Simulation summary

Calculations on HfWB2 (Amm2) with MS-B86bl yield a volume of 11.3 A^3/atom. Calculations on InSbTeO6 (P312) with DFT-LDA yield an electron band mass of 0.28 m0.